Computed values

Within r²SCAN ΔSCF on r²SCAN+rVV10 geometries, a Si atom (bonded to N and 3 C) of intact adsorbed SiMe3(NMe2) on bare (100) face of TiN (adsorption density 0.86 nm⁻²) (remark: not checked against measurements) is found to have an initial-state part of the Si 2p3/2 shift (relative to Si bonded to N and 3 C in gaseous SiMe3(NMe2), after adding the adsorbate-free surface's work function) of 1.11 eV.
the gas-phase reaction Y(NHMe)3 → YH(NHMe)2 + HN=CH2 was studied in PBE0-D3(BJ) (remark: not checked against measurements; the saddle lies below the separated products), where its one-step activation enthalpy at 298 K equals 125.4 kJ/mol and its activation entropy ΔS‡ at T = 298 K and p = 1 bar for a single step equals -4 J/(mol K).
breakdown of NH₂NH already adsorbed on ruthenium (101̄1) into NH₂* and NH* was studied in optB88-vdW//rev-vdW-DF2 (remark: the same calculation in rev-vdW-DF2 missed its lab check), where its reaction barrier measured from the adsorbed reactant equals 0.49 eV.
Within DFT-r2SCAN, an O atom (bonded to 3 In and 1 Zn; 2.71 Å from the defect) at an O vacancy holding one H (charge +1; as H on metal; the missing O was bonded to 4 In; nearest metals In at 1.9 Å, In at 2.2 Å, In at 2.5 Å, Zn at 2.9 Å and In at 2.9 Å) in a-InZnO (In:Zn = 1:2) (remark: such values missed their lab check; a learned potential made the glass) is found to have a ¹⁷O NMR quadrupolar coupling parameter C_Q of 2.96 MHz and a η (EFG) of 0.56.
An H atom (neighbours Ga at 1.56 Å (which has 3 O), Ga at 1.65 Å (4 O); nearest O at 2.21 and 2.24 Å; H at 2.15 Å) at an O vacancy holding two H (charge 0; as two H on metals; the missing O was bonded to 3 Ga; nearest metals Ga at 1.7 Å, Ga at 1.9 Å, Ga at 2.1 Å, Ga at 2.9 Å and Ga at 3.2 Å) in amorphous Ga2O3 was studied in DFT-r2SCAN (remark: such values missed their lab check, which had only other elements; a learned potential made the glass), where its ²H quadrupole coupling constant C_Q equals 0.106 MHz and its η (EFG) equals 0.33.
Within PBEsol on HSE06 geometries, the complex formed by a N monovacancy and O replacing N in w-aluminum nitride (charge +1, spin 1/2, about Cs symmetry, nucleus: N with 4 Al at 1.88 to 1.89 Å, 4.75 Å from the atom with the most spin, mean of 2 alike) is found to have an isotropic hyperfine parameter A_iso of ¹⁴N of 10.9 MHz, a ¹⁴N anisotropic hyperfine constant b (A∥ = a + 2b) of 1.41 MHz, a ¹⁴N nuclear quadrupole coupling constant of 0.22 MHz and a site spin magnetisation (Voronoi-cell integration) of 0.032 electrons.
the gas-phase dissociative ionization e⁻ + InMeCl2 → InCl2 + CH3⁺ + 2 e⁻ was studied in CCSD(T)//ωB97X-D3(BJ) (remark: not checked against measurements), where its Eth (thermochemical, 0 K) equals 12.50 eV.
a peroxo defect of charge +2 arising from hole self-trapping in noncrystalline In-Ga oxide (In:Ga molar ratio 1:5) (on atoms within a few Å of an O site at the top of the valence band, originally bonded to Ga at 1.77 Å, Ga at 1.79 Å, Fermi level at the conduction band minimum, against the perfect film) was studied in DFT-r2SCAN (remark: a learned potential made the glass; not checked against measurements, and a related check on crystals missed; one site in one model; the holes would rather be in the valence band), where its formation energy at charge +2 equals 3.97 eV.
Within r²SCAN+rVV10, a full inhibitor layer of imidazole (bound by imidazole → C3H3N2* + ½ H2) on clean copper (111) surface (A = 1.48 nm², θ = 6.1 molecules nm⁻²) is found to have a vacuum level relative to the Fermi level, E_vac − EF of 2.21 eV.
Within ωB97M-V/SMD//B3LYP-D4, NH₃-facilitated water attack on cluster-modeled Al₂O₃ (Al(OH)₂(H₂O)-OAl(OH)₂(H₂O)) with Al-O bond rupture in an aqueous medium (extra explicit H2O: 3, etchant: 1 mol/L, reaction type: hydrolysis) (remark: this method missed its lab check; the metal has fewer neighbors than in many solids, so may react far more easily than its film; the metal may hold too few waters; ωB97M-V's barriers on metals are below measured ones; forms with a further bridge, which can be much lower, were left out) is found to have an electronic part (gas phase) of the Gibbs activation barrier at 25 °C of 13.5 kJ/mol, an implicit solvation contribution to the free energy barrier at 25 °C of 22.3 kJ/mol, a ZPE contribution to ΔG‡ at 25 °C of -1.0 kJ/mol, a thermal enthalpy contribution to ΔG‡ at 25 °C of -3.0 kJ/mol and an entropy correction (-TΔS) to the Gibbs activation energy at 25 °C of 6.5 kJ/mol.
Within B2GP-PLYP-D3(BJ)//ωB97X-D3(BJ), gaseous GeOF (name: fluorooxogermanium) (remark: not checked against measurements) is found to have a vertical ionization energy of 11.17 eV, an adiabatic ionisation potential (AIP) of 9.97 eV, an E(neutral) − E(anion) with both at the neutral equilibrium geometry of 3.35 eV, an adiabatic electron affinity EA_ad of 3.56 eV and an E(neutral) − E(anion) at the anion's equilibrium geometry of 3.76 eV.
Within HSE06 on r²SCAN geometries, the γ-line for a rigid shift of 1/3[1̄21̄0] on the (101̄0) plane of hexagonal GaP (gallium phosphide) [P6₃mc] (short-spacing cut, adjacent atomic layers separated by 1.11 Å) (remark: not checked against measurements) is found to have a γ_usf, relaxed parallel as well as perpendicular to the slip plane of 1820 mJ/m².
Within HSE06-D3(BJ)//r²SCAN+rVV10, the reaction O-H* + MoOCl4 → O-MoOCl3* + HCl at a full inhibitor layer of acetylacetone (enol) (bound by Hacac + OH* → C5H7O2* + H2O; 3.6 per nm²) on a-Al₂O₃ (7.2 OH/nm²) (slab cell with a surface area of 1.11 nm²) (remark: not checked against measurements; a product has no bond to the surface, and might desorb; one patch of a glass that a learned potential made; the slab has a lower form) is found to have a ΔEr for forming the adsorbed products from the non-interacting reactants of 0.96 eV and a reaction energy to the fully separated products, referenced to the separated reactants of -0.12 eV.
an intermediate in the gas-phase ligand-exchange reaction Ga(CH₃)₃ + AlI₃ → Ga(CH₃)₂I + Al(CH₃)I₂ (singlet state, old and new bonds both present) was studied in PBE0-D3(BJ)//ωB97X-D3(BJ) (remark: not checked against measurements), where its ΔH_298 with respect to the isolated reactants equals -96.6 kJ/mol.
gaseous Si2F6 (name: hexafluorodisilane) was studied in CCSD(T)//ωB97X-D3(BJ), where its vertical ionization energy equals 13.16 eV, its adiabatic ionisation potential (AIP) equals 11.55 eV and its adiabatic electron affinity EA_ad equals 0.46 eV.
Within LAK on r²SCAN geometries, a Ga atom (bonded to 4 O; to 5 O without the defect; 2.48 Å from the defect) at an O vacancy holding one H (charge +1; as H on metal; the missing O was bonded to 1 In and 3 Ga; nearest metals Ga at 1.8 Å, In at 2.0 Å, Ga at 2.5 Å, Ga at 2.7 Å and Ga at 3.0 Å) in a-InGaO (In:Ga = 1:1) (remark: such values missed their lab check; a learned potential made the glass) is found to have a ⁷¹Ga NMR quadrupolar coupling parameter C_Q of -13.6 MHz.